Calculated properties

Task: estimate the MACE-MPA-0 (machine-learned potential) result for monoclinic ordered Sn₀.₂₅Ge₀.₅Si₀.₂₅O₂ (C2/m).
Answer: lowest zone-center optical phonon frequency (negative if imaginary) 149.0 cm-1

Task: estimate the PET-MAD-S 1.6+D3(BJ) (machine-learned potential) result for Cs2HgTe2 (Pbam).
Answer: lowest zone-center optical phonon frequency (negative if imaginary) 22.37 cm-1